{"compound": "fluorine-terminated (101) surface of α-cristobalite SiO2 with 4.9 F atoms/nm²", "system": "Ta atom (bonded to 5 Cl, and to F of the surface) of intact adsorbed TaCl5, adsorbed at an areal density of 0.61/nm²", "method": "r2SCAN+rVV10", "shortest bond length Ta-Cl [Å]": 2.23, "longest bond length Ta-Cl [Å]": 2.34, "bond length Ta-F (to the surface) [Å]": 2.50, "height above the adsorbate-free surface's top heavy atom [Å]": 1.9}